Q: What does r2SCAN+rVV10 give for the reaction RuO4 → RuO3* + O* at a full inhibitor layer of isopropanol (bound by iPrOH → C3H7O* + ½ H2; 5.0 per nm²) on clean TiN(100) (1.78 nm² supercell) (remark: not checked against measurements; from a constrained structure, not a true saddle; its electronic state is in doubt; other bonds change too)?
A: The energy of the transition state with respect to the separated reactants is -4.24 eV, the transition-state energy relative to the adsorbed state is 0.80 eV and the change in transition-state energy on inhibition, inhibited minus uninhibited, most favourable site on each surface is 2.74 eV.